{"formula": "thermal Mo ALD (Mo(N(CH3)2)4 + O3) on Mo(111)", "case": "doses: 10 Pa for 2 s then 100 Pa for 10 s, with 5 s purges", "xc": "a mean-field microkinetic model on rev-vdW-DF2 (worse than guessing on published processes)", "remark": "this model missed its lab check; the growth of metal is probably false, as such processes give oxides; the model has no sink for the precursor's carbon, so any that stays limits growth; saturation is unsure, as dense layers rebuild the surface; no growth of Mo, with solid MoO2 favoured; that may be false, as this functional puts deposition too far uphill", "net Mo growth per cycle (100 °C) [atoms/nm²]": 0.00, "net Mo growth per cycle (200 °C) [atoms/nm²]": 0.00}
{"formula": "thermal MoO2Br2–Si3H8 ALD cycle for MoSi2 on the Mo/Si-terminated (110) face of tetragonal MoSi2", "case": "doses: 10 Pa for 2 s then 100 Pa for 10 s, with 5 s purges", "xc": "a mean-field microkinetic model on r²SCAN+rVV10//rev-vdW-DF2 (worse than guessing on published processes)", "remark": "this model missed its lab check; some by-products' volatility is assumed; no growth of MoSi2, with solid SiO2 favoured; that may be false, as this functional puts deposition too far uphill", "net Mo growth per cycle (100 °C) [atoms/nm²]": 0.00, "net Si growth per cycle (100 °C) [atoms/nm²]": 0.00, "net Mo growth per cycle (300 °C) [atoms/nm²]": 0.00, "net Si growth per cycle (300 °C) [atoms/nm²]": 0.00, "net Mo growth per cycle (400 °C) [atoms/nm²]": 0.00, "net Si growth per cycle (400 °C) [atoms/nm²]": 0.00}